Calculated properties

We ran r²SCAN+rVV10 on a single W adatom atop a coherently strained Nb monolayer on W(110) (remark: functionals disagree on its spin; the added element's arrangement is assumed) and found that its nearest-neighbour distance to Nb at the preferred adsorption site is 2.50 Å, its adsorption height at the most stable site, measured from the clean surface's topmost atom is 1.91 Å, its q_Bader at the most stable adsorption site is -0.63 e and its adatom spin moment magnitude (Hirshfeld) at the preferred adsorption site is 1.07 μ_B.
When a single Mo adatom on the Nb(110) surface is calculated with r²SCAN+rVV10, the nearest-neighbour distance to Nb at the preferred adsorption site is 2.40 Å, the adsorption height at the most stable site, measured from the clean surface's topmost atom is 1.63 Å, the q_Bader at the most stable adsorption site is -0.50 e and the adatom spin moment magnitude (Hirshfeld) at the preferred adsorption site is 0.00 μ_B.